DFT results

Formula  Space group  Case  Method  Result
Zn2SeTe  P3m1  -  PBEsol  atomic volume 25 Å³ per atom
AgCu2Bi  Pmmn, No. 59  -  HSE06  wavenumber of the lowest-lying optical phonon at the Brillouin zone centre (negative if imaginary) 48.10 cm^-1
BaTaNbO6  Cm, No. 8  under uniaxial strain of +0.75% in the [001] direction  LDA  E(ε) − E(0) 0.393 meV per atom; uniaxial stress (+ tensile, − compressive) 1.068 GPa
Sc3AlO6  R-3, No. 148  -  r2SCAN+D3(BJ)  total (electronic + ionic) dielectric constant 13
MoNiCuAl  F-43m, No. 216  -  r2SCAN  calculated band-gap energy 0.0 eV
NaCl-type LaO  -  -  LDA  average DOS within approximately ±0.2 eV of the Fermi level 0.523 states/eV per atom; average Fermi velocity 6.772 10⁵ m/s; direction-averaged ω_p 6.521 eV; orientation-averaged ρλ product 8.734 10⁻¹⁶ Ω m²
TaTiZnGa  I-4m2, No. 119  -  HSE03+SOC  calculated band-gap energy 0.0 eV
LaAuGe2  R-3m  -  PET-OMat-S (machine-learned potential)  atomic volume 22 Å³ per atom
HfTi2Cr  Immm, No. 71  -  PBEsol  ΔE_f 0.0 eV atom⁻¹
Sc3GaO6  P-3m1, No. 164  at the lattice parameters of Sc3InO6  GW (G0W0@HSE06)  calculated band-gap energy 4.2 eV
FeAu3  I4/mmm, No. 139  -  PBEsol  longitudinal wave velocity of the polycrystalline aggregate 3.569 km s⁻¹; aggregate shear-wave velocity V_S 1.381 km s⁻¹; Debye temperature from elastic wave velocities 185.5 K
Sr4Te2Br3Cl  Cm, No. 8  -  PET-OMat-S+D3(BJ) (machine-learned potential)  atomic volume 34 Å³ per atom